Computed values

We ran DFT (PBEsol) on orthorhombic LiFePO₄ (space group Pnma) (under biaxial strain of +0.5% in the (001) plane) and found that its maximum local spin moment is 3.585 Bohr magnetons, its strain-induced change in total energy is 0.194 meV atom⁻¹ and its mean in-plane normal stress in the tension-positive convention is 1.019 GPa. When unstrained LiFePO4 (olivine, Pnma) is measured, the ordered moment is 3.8 μB (for Fe, neutron diffraction).